Computed values

Ca2BiScO6 (P21/c); r²SCAN; high-frequency dielectric constant ε∞: 4.44; ε_ionic: 17.6; refractive index: 2.11; optical birefringence: 0.023; sub-bandgap reflectance: 0.127; optical polarizability: 16.4 Å³ per formula unit
Eu(SeO₃)Cl (Pnma, #62); r2SCAN and HSE06; static εr: 8.9
Li₂TaNbO₆ (R3, #146); r²SCAN; combined compliance S11 + S12 (0 K): 4.39 1/TPa; s13(0 K): -1.24 1/TPa; s33(0 K): 4.63 1/TPa
CsCuUS₃ (Cmcm, #63); r2SCAN+rVV10; nearest-neighbour Cu–S distance: 2.30 angstrom; nearest-neighbour U–S distance: 2.70 angstrom; nearest-neighbour Cs–S distance: 3.49 angstrom